Simulation summary

We ran r2SCAN on GaP (space group F-43m) (tensile loading in the [110] direction, uniaxial stress state) and found that its separation of the gallium–phosphorus neighbours most extended by the load at 12.5% applied tensile strain is 2.486 Å, its separation of the gallium–phosphorus neighbours most extended by the load at 15% applied tensile strain is 2.516 Å, its separation of the gallium–phosphorus neighbours most extended by the load at 17.5% applied tensile strain is 2.546 Å, its separation of the gallium–phosphorus neighbours most extended by the load at 20% applied tensile strain is 2.577 Å, its separation of the gallium–phosphorus neighbours most extended by the load at 22.5% applied tensile strain is 2.609 Å and its separation of the gallium–phosphorus neighbours most extended by the load at 25% applied tensile strain is 2.636 Å.